| Formula | Space group | System | Method | Result |
|---|---|---|---|---|
| hexagonal Sr5(PO4)3Cl | P6_3/m | for T = 300 K | r²SCAN | median τph (heat carriers) 5.7 ps |
| monoclinic CoP2O6 | C2/c | for T = 600 K | r2SCAN+U | frequency below which phonons contribute 50% of κL 66 cm⁻¹ |